Computed values

We ran DD-PBE0 on hydrogen interstitial (H_i) in a-In-Al-Zn-O with In:Al:Zn = 3:1:2 (154-atom supercell, sample 3, EF at the CBM, referenced to ½H2) (remark: a learned potential made the glass; the activation energy is too high, to judge by measurements on In-Ga-Zn oxides) and found that its E_form,min + E_mig (long-range), charge +1 is 0.70 eV.
When interstitial H in amorphous In-Sn-Zn oxide (In:Sn:Zn = 1:1:1) (150-atom sample no. 4, Fermi level at the conduction band minimum, against ½H2) is calculated with DD-PBE0 (remark: a learned potential made the glass; the activation energy is too high, to judge by measurements on In-Ga-Zn oxides), the E_form,min + E_mig (long-range), charge +1 is 0.14 eV.
When interstitial H in amorphous In2O3 (in cells of 150 atoms) (mean over samples, Fermi level at the conduction band minimum, against ½H2) is calculated with DFT-r2SCAN (remark: a learned potential made the glass; the activation energy is too high, to judge by measurements on In-Ga-Zn oxides), the E_form,min + E_mig (long-range), charge +1 is -0.46 eV.
We ran HISS on interstitial H in amorphous In-Ga-Zn oxide (In:Ga:Zn = 3:1:1) (168-atom sample no. 2, Fermi level at the conduction band minimum, against ½H2) (remark: a learned potential made the glass; the activation energy is too high, to judge by measurements) and found that its E_form,min + E_mig (long-range), charge +1 is 0.33 eV.
We ran DD-PBE0 on hydrogen interstitial (H_i) in a-In-Ga-Zn-O with In:Ga:Zn = 3:1:2 (168-atom supercell, sample 7, EF at the CBM, referenced to ½H2) (remark: a learned potential made the glass; the activation energy is too high, to judge by measurements) and found that its E_form,min + E_mig (long-range), charge +1 is 0.38 eV.
We ran HISS on interstitial H in amorphous SnO2 (mean over samples, Fermi level at the conduction band minimum, against ½H2) (remark: a learned potential made the glass; the activation energy is too high, to judge by measurements on In-Ga-Zn oxides) and found that its E_form,min + E_mig (long-range), charge +1 is -0.20 eV.
When H_i in amorphous InGaZnO4 generated with a cooling rate of 3 K/ps (mean over samples, Fermi level at the conduction band minimum, against ½H2) is calculated with DFT-HSE06 (remark: a learned potential made the glass; the activation energy is too high, to judge by measurements), the E_form,min + E_mig (long-range), charge +1 is 0.30 eV.
We ran DFT-r2SCAN on hydrogen interstitial (H_i) in a-In-Ga-Zn-O with In:Ga:Zn = 1:3:6 (154-atom supercell, sample 6, EF at the CBM, referenced to ½H2) (remark: a learned potential made the glass; the activation energy is too high, to judge by measurements) and found that its E_form,min + E_mig (long-range), charge +1 is 0.19 eV.
When interstitial H in amorphous In-Ga-Zn oxide (In:Ga:Zn = 10:1:1) (177-atom sample no. 6, Fermi level at the conduction band minimum, against ½H2) is calculated with HISS (remark: a learned potential made the glass; the activation energy is too high, to judge by measurements), the E_form,min + E_mig (long-range), charge +1 is -0.05 eV.
We ran HSE06 (relaxed in HSE06) on interstitial hydrogen in amorphous gallium zinc oxide (Ga:Zn = 2:1) (168-atom supercell, sample 1, EF at the CBM, referenced to ½H2) (remark: a learned potential made the glass; the activation energy is too high, to judge by measurements) and found that its E_form,min + E_mig (long-range), charge +1 is 1.07 eV.
We ran HISS on interstitial H in amorphous In-Si oxide (In:Si = 14:1) (152-atom sample no. 6, Fermi level at the conduction band minimum, against ½H2) (remark: a learned potential made the glass; the activation energy is too high, to judge by measurements on In-Ga-Zn oxides) and found that its E_form,min + E_mig (long-range), charge +1 is 0.15 eV.
We ran HSE06 (relaxed in HSE06) on hydrogen interstitial (H_i) in a-In-W-Zn-O with In:W:Zn = 3:1:2 (155-atom supercell, sample 5, EF at the CBM, referenced to ½H2) (remark: a learned potential made the glass; the activation energy is too high, to judge by measurements on In-Ga-Zn oxides) and found that its E_form,min + E_mig (long-range), charge +1 is 0.71 eV.